With PBE0, we obtain for the V_Zr-W_Hf associate in monoclinic HfZrO4 in Pc (an ordered alloy) (remark: some electrons of W_Hf–v_Zr(-8) may be the host's own; W_Hf–v_Zr(-8) may not be converged; the host may rearrange around W_Hf–v_Zr(-8); some electrons of W_Hf(-4) may be the host's own; v_Zr can rearrange into a lower defect; a level of W_Hf–v_Zr may be missing) a binding energy (positive if they attract) (W_Hf(-4) + v_Zr(-4) → W_Hf–v_Zr(-8)) of -1.40 eV.

Calculations on the (112) facet of tetragonal MgMnSe2 in P-4m2 (MgMnSe2-terminated, with MgMnSe2 beneath, from the bulk band edges) with HSE06 yield an ionization potential of 6.70 eV.

Calculations on N on O's site in BiScO3 in R3c (in the growth that favours it most) with r²SCAN with HSE06 band edges (remark: further charges may be stable) yield a formation energy with Fermi level at valence band top (charge +3) of 0.11 eV, a formation energy with Fermi level at valence band top (charge +2) of 1.84 eV, a formation energy with Fermi level at valence band top (charge +1) of 2.64 eV, a formation energy with Fermi level at valence band top (charge 0) of 3.77 eV and a formation energy with Fermi level at valence band top (charge -1) of 5.13 eV.

Calculations on a Li_Mg center in brannerite-type MgV2O6 in C2/m with HSE06 yield a transition level above valence band (+3/+2) of 0.14 eV and a transition level below conduction band (+3/+2) of 4.02 eV.

Calculations on N on S's site in CdS in P63mc (site 2b at 1/3 2/3 0.44, in the growth that favours it most) with r²SCAN+rVV10 with HSE06 band edges yield a formation energy with Fermi level in mid gap of 3.01 eV.

With HSE06, we obtain for the O_i-N_i associate in 4H-SiC (remark: N_i–O_i can rearrange into a lower defect; N_i can rearrange into a lower defect) a binding energy (positive if they attract) (N_i(+1) + O_i(+1) → N_i–O_i(+2)) of 2.18 eV and a binding energy (positive if they attract) (N_i(-1) + O_i(0) → N_i–O_i(-1)) of 1.93 eV.

With r2SCAN, we obtain for the (110) surface of YRh2 in Fd-3m (ending in half a plane of Rh over YRh) a surface energy of 1.94 J/m².

Calculations on CaCeGeO5 in C2/c with r2SCAN yield a nearest neighbours (Ge–O) of 1.76 Å, a nearest neighbours (Ce–O) of 2.14 Å and a nearest neighbours (Ca–O) of 2.29 Å.

Calculations on an O_Se center in monoclinic SiSe2 in P2_1/c (site 4e at 0.49 0.19 0.73, in the growth that favours it most) with r²SCAN+rVV10 with HSE06 band edges yield a formation energy with Fermi level in mid gap of 0.74 eV.

Calculations on a random mixed crystal of Gd2Si0.5Ge0.5O5 in P2_1/c with r2SCAN yield a mean nearest neighbour distances (Si–O) of 1.64 Å and a mean nearest neighbour distances (Ge–O) of 1.75 Å.

Calculations on a V_O center in beta-Li3PO4 in Pmn2_1 (site 2a at 0 0.82 0.83) with r²SCAN with HSE06 band edges (remark: further charges may be stable) yield an emission width at 300 K (electron capture at charge +1) of 0.93 eV.

Calculations on the (101) facet of tetragonal FePt4 in I4/m (Fe-terminated, with Pt beneath) with r2SCAN yield a work function of 4.48 eV.

Calculations on the (001) facet of monoclinic SrGeO3 in P2_1/c (SrO-terminated, with O beneath, from the bulk band edges) with HSE06 yield an electron affinity of 1.23 eV.

Calculations on a H_i center in orthorhombic SrCaSn in Pnma (in the growth that favours it most) with r²SCAN with HSE06 band edges (remark: further charges may be stable) yield a formation energy with Fermi level at valence band top (charge +1) of 0.77 eV and a formation energy with Fermi level at valence band top (charge -1) of 0.93 eV.

Calculations on an isolated Bi solute atom in orthorhombic Ta5B6 in Cmmm with r2SCAN (remark: it replaces Ta; with a chemical potential of -1.31 eV for the replaced atom) yield a heat of solution from its element of 6.92 eV.

With r²SCAN+U, we obtain for SrCr2O4 in Pmmn an energy above hull of 0.0 meV/atom and a density of 4.83 g/cm³.